Simulation summary

formula & symmetry & theory & formation energy from the elements [eV atom⁻¹] \\
\hline
Ta$_2$SiGe & Pmm2 & GGA-PBE & -0.20 \\